DFT results

Compound	Symmetry	Theory	Calculated energy gap, corrected for any spin-orbit coupling, minus the depth of the self-trapped hole (STH) state measured from the VBM [eV]
Na2SiO3	Cmc2_1	derived from HSE06, and from the study of self-trapping (r2SCAN, with the carrier's self-interaction removed), with any spin-orbit correction	3.56